Computed values

CuAgCdSiTe4 [I-4] | PET-OMat-S (machine-learned potential) | atomic volume: 30.5 Å^3/atom
Heusler InCu2Lu | DFT-HSE06 | mean density of states in a window of roughly ±0.2 eV centred on E_F: 0.259 states/eV per atom | average Fermi velocity: 8.823 10⁵ m/s
PdY2Ge [#38] | DFT-PBEsol | enthalpy of formation: -0.93 eV atom⁻¹
IrMo3 [#223] | DFT-PBEsol | min. optical phonon freq. at Γ (imag. as negative): 89.09 1/cm
Na3LuBr6 [R3] | rSCAN | calculated smallest valence-to-conduction band gap at the same k-point: 5.198 eV
Ti5S2Se6Te2 [P3m1] | rVV10 | bulk modulus B_0: 36 GPa
CsKAgF5 [Pmmm] | DFT-r2SCAN | atomic volume: 20.1 Å^3/atom
La4Ga4SeS [C2/m] | DFT-r2SCAN | mean density of states in a window of roughly ±0.2 eV centred on E_F: 0.326 states/eV per atom
Al4CuNi2 [#139] | DFT (LDA) | enthalpy of formation: -0.45 eV atom⁻¹
WSnS4 [#1] | rVV10 | atomic volume: 21.9 Å^3/atom
Al4P2AsSb [#82] | GFN1-xTB (tight binding) | Voigt–Reuss–Hill shear modulus: 31.46 GPa | E_VRH: 82.27 GPa | single-crystal elastic constant C11: 97.88 GPa | single-crystal elastic constant C12: 57.14 GPa | single-crystal elastic constant C13: 58.46 GPa | single-crystal elastic constant C33: 96.90 GPa
Zr4N2TeSe [#187] | TPSS | enthalpy of formation: -1.44 eV atom⁻¹
Zn2Mg2CdSTe4 [#8] | DFT-HSE06 | enthalpy of formation: -0.83 eV atom⁻¹
TiSi5C6 [#156] | DFT-PBEsol (remark: without LO-TO splitting) | highest Γ-point phonon frequency: 898 1/cm
CaGaH5 [P21] | DFT-PBEsol | enthalpy of formation: -0.22 eV atom⁻¹
Mo2SSe2Te [R3m] | r2SCAN+D3(BJ)-ATM | hole effective mass (harmonic mean over directions): 0.982 m0
MgZr2C [R3m] | DFT-PBEsol (remark: without LO-TO splitting) | highest Γ-point phonon frequency: 586 1/cm
SrMgAg5 [I-4m2], +0.75% uniaxial strain along [001] | DFT-HSE06 | mean density of states in a window of roughly ±0.2 eV centred on E_F: 0.369 states/eV per atom | total energy per atom referenced to zero strain: 0.318 meV/atom | longitudinal stress in uniaxial tension (+) or compression (−): 0.560 GPa
ordered In0.25Al0.75As [#121] | DFT (LDA) | atomic volume: 23.4 Å^3/atom
CsLiCdO2 [C2/m] | HISS+SOC | calculated smallest valence-to-conduction band gap at the same k-point: 3.651 eV
NbBe2 [#191] | DFT-HSE06 | bulk modulus B_0: 170 GPa
In4TlRb3Se4 [#8] | DFT-HSE06 | enthalpy of formation: -0.77 eV atom⁻¹
AlZnBO4 [#82], biaxially strained by +1.6% in the (001) plane | r2SCAN+D4 | atomic volume: 10.1 Å^3/atom
TaPb2O4 [#139], at a pressure of 2 GPa | DFT (LDA) | mean density of states in a window of roughly ±0.2 eV centred on E_F: 0.347 states/eV per atom